First-principles data

| Crystal | Space group | System | Functional | Remark | Mean density of states in a window of roughly ±0.2 eV centred on EF [states/eV per atom] |
|---|---|---|---|---|---|
| (0 0 1)-oriented FeZn2 surface | Cmcm, orthorhombic | 4.2 Å film | DFT-r2SCAN | doubtful | 0.591 |
| Ta4Ru | I4/m, tetragonal | - | MGGAC | - | 0.576 |